RPBE on rescaled r2SCAN geometries gives He trapped at a vacancy of Os in OsAl (Pm-3m) (He next to 8 Al and 6 Os) (remark: not checked against measurements) a binding energy Eb between the vacancy and the He interstitial (zero-point vibrations omitted, positive if binding is favourable) of 3.38 eV and a zero-point-corrected vacancy binding energy E_bind of interstitial He (ZPE from r2SCAN, positive when binding is favorable) of 3.39 eV.
r2SCAN+rVV10 on rescaled r2SCAN geometries predicts that He trapped at a vacancy of N in MoN (Pnma) (He next to 4 Mo and 3 N) (remark: not checked against measurements) has a binding energy Eb between the vacancy and the He interstitial (zero-point vibrations omitted, positive if binding is favourable) of 0.72 eV and a zero-point-corrected vacancy binding energy E_bind of interstitial He (ZPE from r2SCAN, positive when binding is favorable) of 0.77 eV.